First-principles data

With PBE+D3(BJ), we obtain for a tin-on-gallium substitution (Sn_{Ga}) in Ga2AlAs3 in Cm (sublattice concentration 1/10) (remark: doubtful: it includes the strain energy of another functional's geometry) an energy of substitution of 1.36 eV.
Calculations on a tantalum-on-vanadium substitution (Ta_{V}) in ZrVC2 in R-3m (sublattice concentration 1/7) with DFT (PBEsol) yield an energy of substitution of -0.67 eV.
Calculations on Bi substituting for Sn in TiSnS4 in Imma (1 in 6) with DFT (PBEsol) yield an energy of substitution of 0.41 eV.
With MACE-MPA-0 (machine-learned potential), we obtain for La substituting for Y in YB6 in Pm-3m (1 in 8) an energy of substitution of -1.09 eV.
With DFT-LDA, we obtain for a phosphorus-on-tellurium substitution (P_{Te}) in MoSeTe in P-6m2 (sublattice concentration 1/8) (remark: doubtful: it includes the strain energy of another functional's geometry) an energy of substitution of 0.29 eV.
Calculations on a lead-on-aluminum substitution (Pb_{Al}) (site 4 of 4) in GaAl2N3 in Cm (sublattice concentration 1/12) with PBEsol+D3 (remark: doubtful: it includes the strain energy of another functional's geometry) yield an energy of substitution of 6.54 eV.
Calculations on P substituting for Se (next to 2 Ge and 1 Sn) in SnGeSe4 in P2/m (1 in 16) with r2SCAN meta-GGA (remark: doubtful: it includes the strain energy of another functional's geometry) yield an energy of substitution of 1.89 eV.
Calculations on a nickel-on-cobalt substitution (Ni_{Co}) (site 2 of 2) in MgCo2 in P63/mmc (sublattice concentration 1/24) with DFT (PBEsol) yield an energy of substitution of -0.25 eV.
Calculations on a tin-on-scandium substitution (Sn_{Sc}) in ScGaO3 in R-3 (sublattice concentration 1/8) with SCAN (remark: doubtful: it includes the strain energy of another functional's geometry) yield an energy of substitution of 7.10 eV.
With DFT (PBEsol), we obtain for a fluorine-on-oxygen substitution (F_{O}) in Ga2CO in R3m (sublattice concentration 1/7) an energy of substitution of 0.81 eV.
With PET-OMAD-S (machine-learned potential), we obtain for substitutional arsenic (As_{Se}) (site 2 of 2) in selenium (Se) in C2 (biaxial ε_∥ = +2% on (11-20), doping level 1/24) an energy of substitution of 0.11 eV.
With DFT (PBEsol), we obtain for a bismuth-on-tin substitution (Bi_{Sn}) in HfSnO4 in Pmn21 (sublattice concentration 1/4) (remark: doubtful: it includes the strain energy of another functional's geometry) an energy of substitution of 2.77 eV.
Calculations on Li substituting for Na in nitratine (NaNO3) in R-3c (1 in 8) with DFT (PBE) (remark: doubtful: it includes the strain energy of another functional's geometry) yield an energy of substitution of 0.03 eV.
With DFT (PBEsol), we obtain for a germanium-on-silicon substitution (Ge_{Si}) (next to 1 Nb, 5 Pt and 2 Si) in NbPt2Si3 in Pmc21 (sublattice concentration 1/12) an energy of substitution of 0.46 eV.
With SevenNet-l3i5 (machine-learned potential), we obtain for a bismuth-on-tantalum substitution (Bi_{Ta}) in TaNb2C3 in P2/m (sublattice concentration 1/4) an energy of substitution of 7.64 eV.
Calculations on a silicon-on-aluminum substitution (Si_{Al}) in ordered In0.5Al0.5Sb in R3m (+0.75% equibiaxial strain in (0001) ∥ cubic {111}, replacing 1 in every 7) with DFT (PBEsol) yield an energy of substitution of 1.38 eV.
With SevenNet-l3i5 (machine-learned potential), we obtain for a carbon-on-nitrogen substitution (C_{N}) (site 2 of 3) in In3GaN3As in Cm (+1% biaxial strain in the (11-20) plane (indexed on the ordered cell), 1 in 12) an energy of substitution of 1.53 eV.
With optB86b-vdW, we obtain for a lead-on-bismuth substitution (Pb_{Bi}) (site 7 of 8) in ordered Bi2S1.5Se1.5 in Pm (sublattice concentration 1/16) (remark: doubtful: it includes the strain energy of another functional's geometry) an energy of substitution of 0.50 eV.
With r2SCAN meta-GGA, we obtain for a titanium-on-zirconium substitution (Ti_{Zr}) (3-fold site) in ZrWN2 in P3 (sublattice concentration 1/9) (remark: doubtful: it includes the strain energy of another functional's geometry) an energy of substitution of 0.05 eV.
With PET-MAD-S 1.6 (machine-learned potential), we obtain for N substituting for C in TiMoC in P3m1 (1 in 9) an energy of substitution of -1.19 eV.
Calculations on a sulfur-on-arsenic substitution (S_{As}) (site 3 of 4) in GaAl5As6 in Pmm2 (sublattice concentration 1/24) with DFT (PBE) (remark: doubtful: it includes the strain energy of another functional's geometry) yield an energy of substitution of 0.26 eV.
Calculations on Y substituting for Sc (site 1 of 2) in ScMnO3 in P63cm (1 in 6) with DFT (PBEsol) yield an energy of substitution of -0.18 eV.
Calculations on Zn substituting for Ag in AgAl5 in C2/m (1 in 6) with PET-OMAD-S (machine-learned potential) yield an energy of substitution of 0.16 eV.
Calculations on a tin-on-gallium substitution (Sn_{Ga}) in Ag2GaAlO4 in P-3m1 (sublattice concentration 1/4) with MACE-MPA-0 (machine-learned potential) yield an energy of substitution of 1.18 eV.